formula; case; method; remark; bond length averaged over the stretching bonds [Å]; longitudinal Cartesian force constant between the bonded atoms [eV/Å²]; share of the assigned vibration in the band [%]
OH-terminated α-cristobalite SiO2(101) with 4.9 single Si-OH groups per nm²; "band of the symmetric Ru-C stretch of C bonded to O and Ru (mixed with the skeletal bend at CH bonded to two C and Ru; skeletal bend at C bonded to O and Ru; one mode per cell) at the reacting site after the step Ru(chd)(CO)3 → Ru(chd)(CO)2* + CO (chd = 1,3-cyclohexadiene), 1.6 nm² cell"; r²SCAN+rVV10; the product may have lower forms; 1.867; 12.9; 29